DFT results

LuHfTaO6 in Cc was studied in DFT-r2SCAN, where its formation enthalpy equals -3.58 eV/atom.
Within DFT-r2SCAN, Li5CrCl8 in Cmmm is found to have a formation enthalpy of -1.92 eV/atom.
Within r2SCAN+U, Fe$_{9}$O$_{10}$ in P-1 is found to have a formation enthalpy of -1.48 eV/atom.
NaInCr2O8·2H2O in C2/m was studied in DFT-r2SCAN, where its formation enthalpy equals -1.61 eV/atom.